Computed values

AgCu [P3m1], -0.75% biaxial strain in the (11-20) plane / AM05 / DOS within ~0.2 eV of E_F 0.289 states/eV per atom / mean Fermi velocity ⟨v_F⟩ 11.15 10⁵ m/s